At the r2SCAN+rVV10 level, a freestanding (101)-oriented ZrO2 thin film 8 cation layers thick, cut from the ferroelectric orthorhombic Pca2_1 phase (polarization along c, NH3 adsorbed on both sides, 3 per side per 37 Å² surface cell) (remark: not checked against measurements; includes the effect of the field from its faces' net charge; it may have no barrier to the lower form; only metastable) shows an excess in-plane normal force per unit width per face perpendicular to the 5.06 Å cell edge (positive in tension) of -0.28 N/m.